Computed values

Formula, Symmetry, Functional, Result
triclinic copper(II) tantalate (CuTa2O6), P-1, r2SCAN+U, mean net atomic charge of Cu from Bader analysis 1.31 e; mean net atomic charge of Ta from Bader analysis 2.97 e; mean net atomic charge of O from Bader analysis -1.21 e
orthorhombic hafnium iron germanide HfFeGe, Pnma, DFT (r2SCAN), mean net atomic charge of Hf from Bader analysis 1.50 e; mean net atomic charge of Fe from Bader analysis -0.10 e; mean net atomic charge of Ge from Bader analysis -1.40 e
orthorhombic Ta-Nb-Rh compound TaNb12Rh3, Pmmm, DFT (r2SCAN), mean net atomic charge of Ta from Bader analysis -0.53 e; mean net atomic charge of Nb from Bader analysis 0.49 e; mean net atomic charge of Rh from Bader analysis -1.79 e
antiperovskite Lu3AlC, -, DFT (r2SCAN), mean net atomic charge of Lu from Bader analysis 1.49 e; mean net atomic charge of Al from Bader analysis -2.13 e; mean net atomic charge of C from Bader analysis -2.34 e
tetragonal Ni2Zr3B2N3, I4/mmm, DFT (r2SCAN), mean net atomic charge of Ni from Bader analysis -0.24 e; mean net atomic charge of Zr from Bader analysis 2.03 e; mean net atomic charge of B from Bader analysis 0.28 e; mean net atomic charge of N from Bader analysis -2.05 e
orthorhombic lanthanum palladium antimonide La2Pd5Sb3, Cmc21, DFT (r2SCAN), mean net atomic charge of La from Bader analysis 1.58 e; mean net atomic charge of Pd from Bader analysis -0.50 e; mean net atomic charge of Sb from Bader analysis -0.22 e
hexagonal Mg-Cu-Bi compound Mg14CuBi, P-6m2, DFT (r2SCAN), mean net atomic charge of Cu from Bader analysis -2.83 e; mean net atomic charge of Bi from Bader analysis -2.57 e
tetragonal Rb2GeI2Cl2, I4/mmm, r2SCAN+rVV10, mean net atomic charge of Rb from Bader analysis 0.85 e; mean net atomic charge of Ge from Bader analysis 1.03 e; mean net atomic charge of I from Bader analysis -0.66 e; mean net atomic charge of Cl from Bader analysis -0.70 e
orthorhombic calcium manganese nitride Ca4MnN4, Pnma, DFT (r2SCAN), mean net atomic charge of Ca from Bader analysis 1.44 e; mean net atomic charge of Mn from Bader analysis 0.94 e; mean net atomic charge of N from Bader analysis -1.68 e
Cs4As3, Cmcm, r2SCAN+rVV10, mean net atomic charge of Cs from Bader analysis 0.69 e; mean net atomic charge of As from Bader analysis -0.92 e
orthorhombic Nb-V-Rh compound Nb2VRh, Ama2, DFT (r2SCAN), mean net atomic charge of Nb from Bader analysis 0.60 e; mean net atomic charge of V from Bader analysis 0.68 e; mean net atomic charge of Rh from Bader analysis -1.87 e
cubic Ta-Fe-Rh-Ga compound TaFeRhGa, F-43m, DFT (r2SCAN), mean net atomic charge of Ta from Bader analysis 1.23 e; mean net atomic charge of Fe from Bader analysis -0.20 e; mean net atomic charge of Rh from Bader analysis -1.18 e; mean net atomic charge of Ga from Bader analysis 0.15 e